zinc-blende AlAs in F-43m, interstitial Ag / r2SCAN / closest silver–aluminum distance, charge state +1: 2.58 Å / closest silver–aluminum distance, charge state 0: 2.55 Å